First-principles data

Crystal, Symmetry, Case, Theory, Result
B₄NNaO₂Sc₄, P3̄m1, -, r2SCAN, volume per atom 10.8 A^3/atom
(1 0 2) N₃Ti₃Zr surface, C2/m, -, r2SCAN, surface energy γ 1.81 J/m2
AgZn2BO4, I-42m, (114) surface, r2SCAN, surface energy γ 1.04 J/m2
FeGe₃Mn₄N₈, P4̄, -, r2SCAN, largest atomic magnetic moment 3.73 Bohr magnetons; volume magnetization μ0M 0.25 T; absolute value of the spin polarization at EF 100 %
(1 0 0) AcKS₂ surface, Fd3̄m, -, r2SCAN+rVV10, surface energy γ 0.50 J/m2
Ge₂Po₃, R3̄m, -, r2SCAN, volume per atom 29.9 A^3/atom
AlAsO₄, Cmmm, temperature: 300, r2SCAN, "lattice contribution to the thermal conductivity at 300 K, maximized over direction (Boltzmann equation, r2SCAN functional) 69.00 W m⁻¹ K⁻¹; isotropic average of the lattice thermal conductivity tensor at 300 K without isotopic disorder (phonon Boltzmann equation, r2SCAN meta-GGA) 49.04 W m⁻¹ K⁻¹; Γ_4ph/Γ_total of heat-carrying phonons at 300 K (r2SCAN, BTE) 3.4 %; mean free path above which phonons carry half of the heat at 300 K (Boltzmann transport, r²SCAN) 68.6 nm; κph,a (300 K, r2SCAN BTE) 25.75 W m⁻¹ K⁻¹; r2SCAN lattice thermal conductivity κL in the b direction at 300 K from the phonon Boltzmann equation 52.06 W m⁻¹ K⁻¹"
Pb₄S₇, C2, "temperature: 300, bands: hse06, carriers: holes, doping: 19", strained cells' stresses (r2SCAN+rVV10), longitudinal modulus used as AMSET input 51 GPa
AlSiCN, Pmn21, -, r2SCAN+rVV10, enthalpy of formation -0.95 eV atom⁻¹
AgLaO₂, R3̄m, -, "r2SCAN, quasi-harmonic to first order", r²SCAN orientation-averaged coefficient of linear thermal expansion at 300 K 2.6 ppm/K; average linear thermal expansion coefficient from 300 to 1000 K calculated with r2SCAN 3.5 ppm/K; r2SCAN Grüneisen parameter γ at 300 K 0.41; r2SCAN thermal pressure coefficient at 300 K 0.75 MPa/K
Cu₂S₃SiTeZn, Cm, -, Boltzmann equation in r2SCAN, "proportion of κL due to wave-like phonon tunnelling at 300 K (Boltzmann equation, r2SCAN) 1.70 %; κL,max/κL,min at 300 K (r2SCAN, BTE) 1.27; 300 K lattice thermal conductivity (LTC) in the lowest-κ direction from r2SCAN Boltzmann transport calculations 5.11 W m⁻¹ K⁻¹; average frequency-normalised phonon broadening at 300 K at the r2SCAN level 2.9 %; average κL (r2SCAN, 300 K) 5.65 W m⁻¹ K⁻¹"
BiHf₂NdO₇, Cc, -, r2SCAN, theoretical density 8.71 g/cm3; energy above the lowest-energy combination of other phases 1 meV/atom
LuZrPd6, Fm-3m, -, r2SCAN, G-modulus 81 GPa; E-modulus 209 GPa
FeNiP₆, C2/m, -, r2SCAN, enthalpy of formation -0.40 eV atom⁻¹
MgAs4, P41212, temperature: 300, r2SCAN+rVV10, "lattice contribution to the thermal conductivity at 300 K, maximized over direction (Boltzmann equation, r2SCAN functional) 3.69 W m⁻¹ K⁻¹; isotropic average of the lattice thermal conductivity tensor at 300 K without isotopic disorder (phonon Boltzmann equation, r2SCAN meta-GGA) 3.43 W m⁻¹ K⁻¹; Γ_4ph/Γ_total of heat-carrying phonons at 300 K (r2SCAN, BTE) 6.1 %; mean free path above which phonons carry half of the heat at 300 K (Boltzmann transport, r²SCAN) 50.3 nm; κph,a (300 K, r2SCAN BTE) 3.69 W m⁻¹ K⁻¹; r2SCAN lattice thermal conductivity κL in the b direction at 300 K from the phonon Boltzmann equation 3.69 W m⁻¹ K⁻¹"
HfZrO4, P-4m2, -, G0W0 from r2SCAN, "hole complexity factor (G0W0) 9.4; mh* (G0W0, lightest direction) 1.08 m_0; maximum directional hole effective mass (G₀W₀) 2.81 m_0; assured hole Fermi-surface complexity factor Nv*K* at the G₀W₀ level 2.4; assured valence-band density of states effective mass in the G0W0 approximation 2.66 m_0"
CCoY, P4/mmm, -, "r2SCAN, at 300 K with vibrations", equilibrium volume at 300 K (r2SCAN + phonons) 15.47 A^3/atom
PoSn, R3m, -, r2SCAN+rVV10, enthalpy of formation -0.15 eV atom⁻¹
Mo₄Na₃O₁₂, Im3̄, -, r2SCAN, theoretical density 4.79 g/cm3; energy above the lowest-energy combination of other phases 9 meV/atom; crystal binding energy relative to isolated atoms 5.33 eV atom⁻¹; density of states at the Fermi level 0.18 per eV per atom
O₄Sc₃, Cmcm, -, r2SCAN, volume per atom 11.1 A^3/atom
Co₆Ni₇O₁₈Sr, P1̄, -, r2SCAN+U, G-modulus 93 GPa; E-modulus 236 GPa
CIn₂S₂Ta₂, R3̄m, -, vdW-DF3-opt2, volume per atom 18.9 A^3/atom
In₂S₂Se, I4₁md, -, perturbation theory (r2SCAN), high-frequency dielectric constant ε∞ used in the AMSET calculation 4.8
Hf₂MgPt₂RhSb₃, P3m1, -, r2SCAN, net magnetic moment μ 0.00 μB/atom
HgSiSr₄, P2₁/m, -, r2SCAN, volume per atom 35.7 A^3/atom
TlLa2NbW2O12, C2/c, -, r2SCAN, volume per atom 15.1 A^3/atom
CuLiTe, R3̄m, -, r2SCAN+D4, volume per atom 20.1 A^3/atom
AgBr₂, P4/nmm, -, rev-vdW-DF2, theoretical density 5.63 g/cm3; energy above the lowest-energy combination of other phases 114 meV/atom; density of states at the Fermi level 0.34 per eV per atom
BaIn₂P₂, P6₃/mmc, -, r2SCAN+rVV10, net magnetic moment μ 0.00 μB/atom
BiNaSeTe, R3m, "temperature: 900, bands: hse06, carriers: holes, doping: 19", perturbation theory (r2SCAN), high-frequency dielectric constant ε∞ used in the AMSET calculation 10.7
AsMgNa, P4/nmm, "temperature: 900, bands: hse06, carriers: holes, doping: 19", r2SCAN's bands fitted to HSE06's (with spin-orbit coupling), Eg of the adopted band structure in HSE06 with spin-orbit interaction 1.73 eV
Cs₂KO₈Rb₃Ta₂, P1, -, PBE0, calculated bandgap energy 5.87 eV